| compound | case | functional | remark | relative energy with respect to the ferroelectric Pca2_1 phase [meV per formula unit] |
|---|---|---|---|---|
| antipolar orthorhombic (Pbca) ZrO2 with Ge on 9.38% of the cation sites | stress-free, one quasi-random Zr29Ge3O64 cell | r2SCAN+rVV10 | not checked against measurements; the polar phase is strongly distorted | 42.1 |
| m-HfO2 (space group P21/c) with substitutional La at 3.12% and Sc at 3.12% of cation sites plus charge-compensating vacancies at 1.56% of O sites | cell and ions relaxed to zero stress, single Hf30LaScO63 SQS cell | DFT-LDA | not checked against measurements | -33.4 |
| monoclinic (P21/c) HfO2 with La on 6.25% of the cation sites and Nb on 6.25% of the cation sites | stress-free, one quasi-random Hf28La2Nb2O64 cell | DFT (PBEsol) | not checked against measurements | -39.6 |
| tetragonal P42/nmc HfO2 with Yb substituting 12.5% of the cation sites and charge-compensating vacancies on 3.12% of the O sites | cell and ions relaxed to zero stress, single Hf28Yb4O62 SQS cell | HSE06 on r2SCAN+rVV10 geometries | the same calculation in r2SCAN+rVV10 missed its lab check; the tetragonal cell is distorted, and is tetragonal only on average | -7.6 |